Calculated properties

Crystal & Case & Method & Remark & Result \\
\hline
fluorinated α-Al$_2$O$_3$(0001) with 15.3×10¹⁴ F/cm² & ligand transfer F* + TiCl4 → Cl* + TiFCl3, which hands Cl to a top Al atom (originally bonded to 3 O and 3 F; already with 1 Cl in place of as many F), 1.37 nm² surface cell & rev-vdW-DF2//r2SCAN+rVV10 & r2SCAN+rVV10 missed its lab check on barriers; a higher saddle may lie on the way; a surface atom is also pulled from its site & reaction barrier with respect to the adsorbed reactant 1.83 eV; E$_{TS}$ − E$_{separated}$ reactants 1.52 eV; E$_a$,rev (from the adsorbed products) 0.10 eV \\
amorphous Si3N4 with 4.3 NH2 and 4.3 NH per nm² & etch step (*N)SiF3 + HCl(g) → *NH + SiClF3(g) (HCl breaking the last Si-N back bond; once the site has reacted with 2 HF), at the Si that starts bonded to F at 1.58, F at 1.58, F at 1.58 and N at 1.67 Å, whose 1.67 Å bond breaks, 1.16 nm² cell & HSE06-D3(BJ)//r2SCAN+rVV10 & r2SCAN+rVV10 missed its lab check on barriers; a higher saddle may lie on the way; a proton is already shared or passed in the adsorbed state; its edge-sharing tetrahedra may be unusually reactive; one patch of a glass that a learned potential made; one site of one small amorphous model; the surface is metastable, as it has a lower form & reaction barrier measured from the adsorbed initial state 1.48 eV; maximum energy increase from any state to any later state along the reaction path, counting desorption 1.62 eV \\
Cl/Ge(110) & reaction AsH3(g) + Cl* → AsH2* + HCl(g) (exchange with a surface group; the two bonds swap partners) at a surface Ge atom, 1.36 nm² surface cell & rev-vdW-DF2//r2SCAN+rVV10 & not checked against measurements; includes the strain of a crowded layer & activation energy with respect to the adsorbed reactant 1.96 eV; E$_{TS}$ − E(separated reactants) 1.69 eV; activation energy of the reverse reaction starting from the adsorbed products 2.16 eV; energetic span δE, max(E$_j$ − E$_i$) with state j after state i, desorption included 1.96 eV \\
α-cristobalite SiO$_2$(101) surface with 4.9 single silanol groups/nm² & reaction Sn-O-H* + ZnEt2 → Sn-O-ZnEt* + C2H6 (next cycle's ligand exchange; following O-H* + SnCl4 → O-SnCl3* + HCl and then O-SnCl3* + H2O → O-SnCl2(OH)* + HCl and then O-SnCl2(OH)* + H2O → O-SnCl(OH)2* + HCl and then O-SnCl(OH)2* + H2O → O-Sn(OH)3* + HCl; the grafted Sn is bonded to one O and one OH of the surface), 1.63 nm² supercell & rev-vdW-DF2//r2SCAN+rVV10 & r2SCAN+rVV10 missed its lab check on barriers; the starting surface has a lower form & ΔE‡ relative to the adsorbed reactants 0.64 eV; barrier height measured from the separated reactants -0.02 eV; E$_a$,rev (from adsorbed products) 1.57 eV; overall barrier height including desorption, max(E$_j$ − E$_i$) over all states i and later states j 0.64 eV \\
(100) HfF$_4$ surface & ligand transfer F* + AlCl(CH3)2 → Cl* + AlF(CH3)2, which hands Cl to a top Hf atom (originally bonded to 6 F; already with 1 Cl in place of as many F), 1.52 nm² surface cell & HSE06-D3(BJ)//r2SCAN+rVV10 & r2SCAN+rVV10 missed its lab check on barriers; a higher saddle may lie on the way; a lower path may exist; the saddle may be that of another motion & reaction barrier with respect to the adsorbed reactant 0.79 eV; E$_{TS}$ − E$_{separated}$ reactants -0.97 eV; E$_a$,rev (from the adsorbed products) 0.28 eV; highest overall barrier between any state and a later state, with the desorption step counted 2.10 eV \\
otherwise H-covered 3C-SiC(001)-2×1 & reaction SiH2(g) + CH3* → CH2(SiH3)* (insertion in a surface bond) at a surface Si atom, a neighbouring Si bears H, 1.52 nm² cell & rev-vdW-DF2//r2SCAN+rVV10 & not checked against measurements & activation energy with respect to the adsorbed reactant 0.60 eV; activation energy of the reverse reaction 2.75 eV \\
Si(100)-(2×1) surface with every surface dimer terminated by one Cl per atom & etch step (*Si)2(*SiCl)SiCl + Br(g) → Si-Br-Si, with the radical bridging the two atoms whose bond has parted (Br• breaking the Si-Si dimer bond), 1.18 nm² surface cell & r2SCAN+rVV10 & this method missed its lab check on barriers; a barrierless path may exist; other bonds change too; semilocal DFT tends to lower or remove radicals' barriers; the path was followed in a higher electronic state; the saddle covers only part of the step & reaction barrier with respect to the adsorbed reactant 0.14 eV \\
bare a-HfO$_2$ & ligand transfer O* + MoF6 → O-MoF5* + F*, which hands F to a top Hf atom (originally bonded to 5 O), 1.19 nm² surface cell & r2SCAN+rVV10 & not checked against measurements; a barrierless path may exist; a higher saddle may lie on the way; one patch of a glass that a learned potential made; the saddle may be that of another motion & reaction barrier with respect to the adsorbed reactant 0.01 eV; E$_{TS}$ − E$_{separated}$ reactants -2.95 eV; activation energy of the reverse reaction 0.37 eV; effective barrier, defined as the largest rise from any state to a later state 0.01 eV \\
(0001) surface of ruthenium carrying 4.0 I per nm² on the terrace & etch step *RuI + *I → RuI2(g) (the Ru is an adatom, and takes I from the terrace), 1.01 nm² surface cell & rev-vdW-DF2//r2SCAN+rVV10 & not checked against measurements; its electronic state is in doubt & reaction barrier 0.25 eV; E$_a$,rev (from the adsorbed products) 0.09 eV \\
otherwise clean GaAs(001)-β2(2×4) & reaction C2H5* + H* → C2H6(g) (recombinative desorption) at a threefold atom at the trench's edge and the dimer atom that it bears (Ga-C2H5 and As-H), 2.55 nm² cell & rev-vdW-DF2//r2SCAN+rVV10 & r2SCAN+rVV10 missed its lab check on barriers; a higher saddle may lie on the way; the surface rearranged as it relaxed & energy barrier 1.58 eV; activation energy of the reverse reaction starting from the adsorbed products 1.95 eV \\
Si$_{0.5}$Ge$_{0.5}$(100)-(2×1):H surface (one H per dimer atom) & reaction Si-H* + InMe3 → Si-InMe2* + CH4 (ligand exchange on a hydrogen-ended surface), 1.22 nm² surface cell & rev-vdW-DF2//r2SCAN+rVV10 & not checked against measurements; one random arrangement of the alloy & activation energy with respect to the adsorbed reactant 1.01 eV; E$_{TS}$ − E(separated reactants) 0.55 eV; activation energy of the reverse reaction starting from the adsorbed products 1.90 eV; energetic span δE, max(E$_j$ − E$_i$) with state j after state i, desorption included 1.01 eV \\
otherwise clean GaP(110) & reaction Cl* + H* → HCl(g) (recombinative desorption) at two bonded surface atoms (Ga-Cl and P-H), 1.25 nm² cell & r2SCAN+rVV10 & this method missed its lab check on barriers & energy barrier 1.48 eV; E$_a$,rev (from adsorbed products) 0.26 eV; overall barrier height including desorption, max(E$_j$ − E$_i$) over all states i and later states j 1.59 eV \\